Computed values

transition-state theory on r2SCAN+rVV10 predicts that the reaction GeH3SiH3(g) + H* → SiH3* + GeH4(g) (exchange with a surface group; the molecule's Si atom gives one of its own H atoms to the leaving group, and takes the surface's) at a surface Si atom on H-covered Si(111) (1.15 nm² cell) (remark: not checked against measurements) has a lg(r/s⁻¹) per vacant site for reaction from the gas phase at 400 °C and 1 Torr of -10.6, a lg(r/s⁻¹) per vacant site for reaction from the gas phase at 600 °C and 1 Torr of -7.6, a lg(r/s⁻¹) per vacant site for reaction from the gas phase at 800 °C and 1 Torr of -5.6, a lg(r/s⁻¹) per vacant site for reaction from the gas phase at 1000 °C and 1 Torr of -4.2 and a lg(k/s⁻¹) for passage over the barrier from the adsorbed state at 400 °C of -1.6.
optB88-vdW//rev-vdW-DF2 predicts that Ti(N(CH3)2)2Cl2 adsorbed on Si-terminated C54-TiSi2(111) precovered with 13.9 H per nm² (supercell area of 1.36 nm²) (remark: the same calculation in rev-vdW-DF2 missed its lab check on clean surfaces; the surface itself rearranges; may include a further rebuilding of the surface; it binds differently on the clean surface) has a ΔE_ads relative to the clean surface (positive = weaker adsorption) of 0.96 eV.
r2SCAN+rVV10 predicts that a surface O atom (bonded to Si, and to W of the adsorbate; 0.1 Å below the adsorbate-free surface's top heavy atom; one of 2 alike) beside the adsorbed product of the step O-H* + O-WF5* → (O)2WF4* + HF (earlier: WF6 binds at O-H and loses F as HF) on hydroxylated α-cristobalite SiO2(101) (single silanols, 4.9 OH/nm²) (adsorbed at an areal density of 0.61/nm²) (remark: the product may have lower forms) has an O-Si bond distance of 1.66 Å and an O–W bond length to the adsorbate of 1.86 Å.
HSE06 on r2SCAN geometries predicts that Mn-on-Al substitution at the As-core perfect 60° dislocation of aluminum arsenide (space group F-43m) (Burgers vector 1/2⟨110⟩, line along ⟨110⟩, glide plane (111), core structure: glide set, with a 5/7 ring and a single period, one defect per 16.1 Å of line) (remark: the same calculation in r2SCAN missed its lab check in Si; includes the potential of a charged line, which depends on the cell) has an E_b to the dislocation (E_b > 0 attractive), E_F − E_VBM = 0.65 eV of 1.29 eV and an E_b to the dislocation (E_b > 0 attractive), E_F − E_VBM = 1.65 eV of 0.48 eV.
DFT-r2SCAN gives AlSb:Cd (F-43m, N_Cd = 2.7×10²⁰ cm⁻³, 1.56% of Al sites) (neutral dopants in a periodic supercell, lattice constants fixed at the undoped r2SCAN+rVV10 values, without SOC) (remark: the same calculation in HSE06 missed its lab check) a calculated hole-induced band gap change in the pristine host (jellium model, equal carrier density) of 0.009 eV, a m*_h,opt of the undoped host at matched carrier density with jellium compensation of 0.401 mₑ and an unscreened plasma frequency ħω_p (undoped host, same hole density, compensating jellium) of 0.959 eV.
transition-state theory on RPBE with r2SCAN+rVV10's prefactor predicts that a single Hf adatom on Cu(110) (remark: the same calculation in r2SCAN+rVV10 missed its lab check on barriers; the adatom is metastable, as it's lower once it enters or rearranges the surface; the adatom is partly embedded, or the surface buckles under it; the prefactor is assumed, and may be tenfold off; only a scale, as the barrier is under 3 kT) has a per-path rate constant for adatom exchange with a surface atom at 25 °C of 9.8e+11 s⁻¹, a per-path rate constant for adatom exchange with a surface atom at 100 °C of 1.2e+12 s⁻¹, a per-path rate constant for adatom exchange with a surface atom at 250 °C of 1.5e+12 s⁻¹ and a per-path rate constant for adatom exchange with a surface atom at 400 °C of 1.6e+12 s⁻¹.
transition-state theory with Eckart tunneling on PBE0-D3(BJ)//ωB97X-D3(BJ) gives the gas-phase silylation Co(Me-amd)2 + Si2H6 → Co(Me-amd)(SiH3) + SiH3N(C(CH3)(NCH3))(CH3) (Me-amd: N,N'-dimethylacetamidinate) (remark: not checked against measurements) a log10 rate constant (cm3 molecule-1 s-1, 100 °C, high-P limit) of -18.5, a log10 rate constant (cm3 molecule-1 s-1, 200 °C, high-P limit) of -17.9, a log10 rate constant (cm3 molecule-1 s-1, 300 °C, high-P limit) of -17.5 and a log10 rate constant (cm3 molecule-1 s-1, 400 °C, high-P limit) of -17.2.
rev-vdW-DF2//r2SCAN+rVV10 predicts that a neutral Ge atom on Ga's site in H-passivated GaN(000-1) (H coverage of 3/4 monolayer, surface supercell of 1.05 nm²) (remark: r2SCAN+rVV10 missed its lab check; its electronic state is in doubt; the polar slab has an unscreened field) has a ΔE_seg(L6→L2), negative for favourable segregation of -0.06 eV.
DFT-r2SCAN gives a Zn atom (bonded to 4 O; 2.73 Å from the defect) at an O vacancy holding one H (charge +1; as H on metal; the missing O was bonded to 2 In and 2 Zn; nearest metals Zn at 1.9 Å, In at 2.1 Å, In at 2.2 Å, Zn at 2.7 Å and Zn at 3.4 Å) in amorphous oxide of In and Zn in the atomic ratio 1:2 (remark: not checked against measurements; a learned potential made the glass; includes a lasting rearrangement of the glass; without the cell's charged background, about 0.2 eV higher per unit of positive charge; with the core hole its sign may differ) an initial-state Zn 1s core-level shift (CLS) from the mean Zn binding energy in the defect-free film of 0.08 eV and an initial-state zinc 1s core-electron binding energy minus that of the same atom without the defect of 0.07 eV.
DFT-PBEsol predicts that Au_6 on single-layer MoTe2 (unreacted with the surface) (remark: the same calculation in r2SCAN+rVV10 missed its lab check; the flat form isn't level) has a relative energy of the upright or heaped isomer with respect to the flat-lying isomer of -0.02 eV.
HSE06//r2SCAN+rVV10 predicts that the reaction O(g) → O(surface) on 4H-polytype SiC(000-1) with a single H on each top C atom, after it has adsorbed 12.2 O per nm² (0.98 nm² supercell) (remark: r2SCAN+rVV10 missed its lab check on metals; a rebuilt layer, which a real surface needn't reach; on the hexagonally stacked one of this polytype's two terraces) has an avg. reaction energy, zero to current coverage of -5.74 eV.
PBE0-D3(BJ)//ωB97X-D3(BJ) predicts that MoO2(CH3)Br + Al(CH3)3 → MoO2(CH3)2 + Al(CH3)2Br (gas-phase ligand exchange) (remark: not checked against measurements; the saddle lies below the separated products; a lower saddle may exist) has an enthalpic barrier at 298 K from infinitely separated reactants along the singlet reaction path of -46.0 kJ/mol.
DFT (LDA) gives monoclinic (P21/c) ZrO2 with Nb on 6.25% of cation sites and N on 3.12% of anion sites (stress-free, Zr30Nb2O62N2 SQS supercell, one configuration) (remark: not checked against measurements) an energy above the polar orthorhombic phase (Pca2_1) of -46.9 meV per formula unit.
B3LYP-D4/C-PCM predicts that aqueous cleavage of the Ge-O bond in Ge(GeH3)(OH)2-OGeH3 (cluster model of germanium's native oxide) by H3PO4 (associative attack at 1 molar etchant, with 3 more water molecules included explicitly) (remark: this method missed its lab check) has a Gibbs free energy increase at 25 °C between the two points that define the ωB97M-V barrier of 33.8 kJ/mol.
r2SCAN ΔSCF predicts that an O atom (neighbours Zn at 1.94 Å (which has 4 O), Zn at 1.96 Å (4 O), Zn at 2.01 Å (4 O), Zn at 2.01 Å (3 O); 2.4 Å from the defect) at an O vacancy (charge 0; the missing O was bonded to 2 In and 1 Zn; nearest metals Zn at 1.2 Å, In at 1.9 Å, In at 2.1 Å, Zn at 3.2 Å and Zn at 3.4 Å) in amorphous oxide of In and Zn in the atomic ratio 1:3 (remark: not checked against measurements; a learned potential made the glass) has a core-electron binding energy shift ΔCEBE of O 1s from the O mean in the defect-free film of 0.20 eV.
DFT-r2SCAN gives Hf0.25Zr0.75O2:Gd (6.25 cat%) in the monoclinic P21/c phase with compensating V_O on 1.56% of sites (stress-free, Zr23Hf7Gd2O63 SQS supercell, one configuration) a mean static dielectric constant at fixed strain of 19.3, a lowest principal static dielectric constant at constant strain of 16.4, an intermediate principal low-frequency dielectric constant at constant strain, ionic plus electronic of 19.9 and a largest principal static ε_r at constant strain of 21.6.
DFT-PBEsol gives the band of the Mo-O stretch of O bonded to C and three Mo (mixed with the skeletal bend at Mo bonded to 10 Mo and O; the lower in wavenumber of 2 such; one mode per cell) at the reacting site before the step OMe* → H2C=O* + H* (earlier: OMe is adsorbed alone) on clean Mo(110) (1.1 nm² surface cell) a mean length of the bonds involved in the stretch of 2.202 Å.
RPBE on r2SCAN geometries gives substitutional In on the Ti site in amorphous TiSi (mean across local environments, one per site) (remark: not checked against measurements; a learned potential made the glass) a substitution energy relative to bulk In and bulk Ti of 2.00 eV.
r2SCAN+rVV10 gives a wurtzite Al0.67Sc0.33N(0001) capacitor with short-circuited Pd(110) electrodes (t = 8 cation planes, ordered alloy with the scarcer cation in zigzag chains, fcc Pd with in-plane lattice set to the film's, abrupt interfaces, single ferroelectric domain, interface that P points away from) (remark: not checked against measurements; the electrode is strained by up to 5.6%; an electrode reconstructed) a density of atomic contacts across the interface between film-side Sc and electrode-side Pd of 14.5 per nm², a closest Sc(film)···Pd(electrode) contact of 2.86 Å and a mean contact distance d(Sc_film–Pd_electrode) of 3.31 Å.
PBEsol on HSE06 geometries predicts that Li on Al's site next to a vacancy of N in wurtzite AlN (space group P63mc) (charge 0, spin 1/2, about Cs symmetry, nucleus: Al with 4 N at 1.86 to 1.91 Å, 3.0 Å from the atom with the most spin, mean of 2 alike) (remark: rough, as it's sensitive to the k-mesh; the isotropic part lacks core polarization) has an isotropic ²⁷Al HFCC of 12.4 MHz and a ²⁷Al anisotropic hyperfine constant b (A∥ = a + 2b) of 0.81 MHz.
HSE06 on r2SCAN geometries predicts that an In atom (bonded to 7 O; 3.64 Å from the defect) at an O vacancy with one H 2.8 Å away (charge -1; as H on metal; the missing O was bonded to 2 In and 2 Ga; the metals nearest to the vacant site are In at 1.8 Å, Ga at 1.9 Å, In at 2.2 Å, Ga at 2.5 Å and Ga at 3.6 Å) in amorphous oxide of In and Ga in the atomic ratio 2:1 (remark: such values missed their lab check, which had only other elements; a learned potential made the glass; metals trap two of the electrons, and in HSE06 such forms are almost never as stable as charge +1; includes a lasting rearrangement of the glass) has a ¹¹⁵In nuclear quadrupole coupling constant (C_Q) of -243 MHz.
ωB97M-V/SMD//B3LYP-D4 predicts that the Si-Si bond scission of the silicon model cluster SiF3-SiF3 by F⁻ in water (associative attack at 1 molar etchant, with 3 more water molecules included explicitly) (remark: this method missed its lab check) has a reactant-complex free energy at 25 °C, referenced to the free reactants of 8.9 kJ/mol, a ΔG(INT1, adduct) at 25 °C relative to separated reactants of -49.4 kJ/mol, a TS2 free energy at 25 °C referenced to infinitely separated reactants (Si-F bond forming, 3 H transfers) of -34.0 kJ/mol, a free energy of intermediate 2 (an adduct) with respect to the isolated reactants at 25 °C of -80.6 kJ/mol, a Gibbs free energy of the Si–Si-cleavage TS3 relative to the free reactants at 25 °C of -37.6 kJ/mol and a ΔG(INT3) vs. separated reactants (bond broken, new group on the center, 25 °C) of -52.3 kJ/mol.
HSE06 on r2SCAN geometries gives a Ga atom (neighbours O at 1.84, 1.86 and 1.96 Å; nearest metal Zn at 2.74 Å; 1.85 Å from the defect) with the most spin in its sphere at an O vacancy holding one H (charge 0; as H on metal; the missing O was bonded to 2 Ga and 1 Zn; nearest metals Zn at 1.6 Å, Ga at 1.9 Å, Ga at 2.7 Å, Zn at 2.8 Å and Zn at 3.6 Å) in low-density a-InGaZnO4 model with ρ = 5.24 g·cm⁻³ (remark: a learned potential made the glass; this form is never the stable one in HSE06) a s-orbital spin population in the atom's PAW sphere of 0.140 electrons, a p contribution to the atom's net spin in its projector augmented-wave (PAW) sphere of 0.129 electrons and a l = 2 spin population in the atom's PAW augmentation sphere of 0.007 electrons.
DFT-r2SCAN predicts that interstitial Ar in IrSi (space group Pnma) (most stable site, Ar next to 4 Ir and 5 Si, host Si/Ir displaced off the lattice sites) has a net Bader charge of argon of -0.07 e and an argon atomic volume V from Bader partitioning of 16.0 Å^3.